| Formula | Symmetry | Case | Functional | Remark | Result | lab value |
|---|---|---|---|---|---|---|
| In₂MoO₃ | P1, triclinic | - | DFT-r2SCAN | - | formation energy -1.51 eV/atom | - |
| ordered InTe₀.₅Se₀.₅ | P6̄m2, hexagonal | - | r2SCAN+rVV10 | - | calculated band gap 0.40 eV | - |
| tricobalt tetraselenide | C2/c, monoclinic | - | DFT-r2SCAN | - | density 6.93 g/cm³; energy above competing phases 40 meV/atom; cohesive energy 3.77 eV/atom; states at Fermi level 0.06 per eV per atom | Co3Se4 (bornhardtite, Fd-3m): density 6.166 g/cm³ (calculated from X-ray cell) |
| ZrPd₂Pt | Cmcm, orthorhombic | - | DFT-r2SCAN | - | shear modulus 78 GPa; Young's modulus 207 GPa | - |
| MgV₃Si₂O₈ | R3̄m, rhombohedral | - | r2SCAN+U | - | bulk modulus 199 GPa | - |
| ordered Cs₀.₅K₀.₅Cu₂F₆ | I4̄m2, tetragonal | - | DFT-r2SCAN | - | volume 14.5 Å³/atom | - |
| MnTiVO4 | Imma | - | r2SCAN+U | - | volume 11.3 Å³/atom | - |
| MnRh₃Sb₄ | P3̄1m, trigonal | - | r2SCAN+rVV10 | - | net magnetic moment 0.43 μB/atom | - |
| IrMo3O12 | P1 | - | r2SCAN+U | - | density 5.36 g/cm³; states at Fermi level 0.096 per eV per atom | - |
| lithium manganate(V) | Pmn2₁, orthorhombic | - | DFT-r2SCAN | the magnetic order is undecided | net magnetic moment 0.00 μB/atom | - |
| SrNiC | Cm, monoclinic | - | DFT-r2SCAN | the magnetic order is undecided | largest atomic moment 0.78 μB; magnetisation 0.00 T; size of the spin polarisation at Fermi level 0.00 %; lead of parallel spins over the best other order -2 meV per magnetic atom | - |
| LiRhS₂ | P3m1, trigonal | - | r2SCANh | - | net magnetic moment 0.00 μB/atom | - |
| CaCoC | P42/mmc | - | DFT-r2SCAN | - | net magnetic moment 0.00 μB/atom | - |
| Al₂BiSb | P4̄m2, tetragonal | - | r2SCAN+rVV10 | - | density 5.24 g/cm³; energy above competing phases 17 meV/atom; cohesive energy 3.31 eV/atom | - |
| ordered Ga₀.₇₅Al₀.₂₅N | P6₃mc, hexagonal | - | G0W0 with the Wannier-Mott model (from r2SCAN) | with the binding by the Wannier-Mott model | calculated optical gap by G0W0 and the Bethe-Salpeter equation 4.09 eV; energy of the lowest direct exciton by G0W0 and the Bethe-Salpeter equation 4.09 eV | Ga0.75Al0.25N (alloy): optical gap 4.2 eV (film, nanostructure, 10 K, approximate absorption edge, waveguide layer in GaN quantum dot heterostructure, photoluminescence excitation) |
| GaSi₃ | P3, trigonal | - | DFT-r2SCAN | - | volume 20.4 Å³/atom | - |
| Ba₂Ir₂S₅ | P3, trigonal | - | DFT-r2SCAN | - | formation energy -1.23 eV/atom | - |
| YMn₂B₂ | I4/mmm, tetragonal | - | DFT-r2SCAN | - | net magnetic moment 0.00 μB/atom | - |
| Cu₂Ta₂Se₅ | P312, trigonal | - | r2SCAN+rVV10 | - | formation energy -0.65 eV/atom | - |
| IrWO₆ | R3̄, rhombohedral | - | DFT-r2SCAN | - | volume 13.1 Å³/atom | - |
| CuFe₂GeC₂O₄F₁₂ | C2/c, monoclinic | - | r2SCAN+rVV10 | - | density 3.32 g/cm³; energy above competing phases 39 meV/atom; cohesive energy 4.69 eV/atom | - |
| Nb₆CrGa₃N₂ | R32, rhombohedral | - | DFT-r2SCAN | - | energy above competing phases 8 meV/atom; states at Fermi level 0.42 per eV per atom | - |
| K₃BaBi₄MnFe₇O₂₀ | Pmm2, orthorhombic | - | DFT-r2SCAN | - | formation energy -1.70 eV/atom | - |
| FeGaAlRhO6 | R3 | - | r2SCAN+U | - | formation energy -2.02 eV/atom | - |
| ordered In₀.₂₅Al₀.₇₅N | Cm, monoclinic | - | DFT-r2SCAN | - | calculated least direct gap 2.78 eV | - |
| Co₃ZrO₅ | Pca2₁, orthorhombic | - | r2SCAN+U | - | calculated band gap 1.55 eV | - |
| CoPd₁₇Si₉ | Amm2, orthorhombic | j: 0.3, double counting: fixed, bands: pbesol, kelvin: 600 | PBEsol+DMFT at 600 K with J = 0.3 eV and a fixed double counting | - | magnetic ions' share of the states at the poorer edge of the gap by DMFT, taken as 0 if there is no gap or a wide band sets it 0.00 % | - |
| Y₈Si | P1̄, triclinic | - | DFT-r2SCAN | - | volume 31.1 Å³/atom | - |
| KCu₂Ni₂S₃ | P4mm, tetragonal | - | DFT-r2SCAN | - | bulk modulus 55 GPa | - |
| LaAgSb₂O₅ | P1̄, triclinic | - | r2SCAN+rVV10 | - | density 6.66 g/cm³; energy above competing phases 88 meV/atom; cohesive energy 4.98 eV/atom; states at Fermi level 0.04 per eV per atom | - |
| SnMo₂Se₅ | P1̄, triclinic | - | r2SCAN+rVV10 | - | volume 22.6 Å³/atom | - |
| Ti₂CN₄ | P1̄, triclinic | - | r2SCAN+rVV10 | - | net magnetic moment 0.00 μB/atom | - |